First-principles data

Crystal & Symmetry & Case & Functional & Result \\
\hline
orthorhombic K2UO4 (potassium uranium oxide) & Cmmm, no. 65 & - & DFT (PBEsol) & static dielectric constant 7.2 \\
C2H2N2O & Pnma & at 3 GPa & PBEsol+D4 & volume 9.2 Å³/atom \\
tetragonal Gd2MoO6 (gadolinium molybdenum oxide) & I-42m, no. 121 & at a pressure of 8 GPa & HSE06 hybrid DFT & largest spin moment on one atom 6.841 μB \\
monoclinic MgBeMn2Te4 (magnesium beryllium manganese telluride) & Cm, no. 8 & - & r2SCAN meta-GGA & hole mass (harmonic mean over directions) 0.783 m_e; largest spin moment on one atom 4.353 μB \\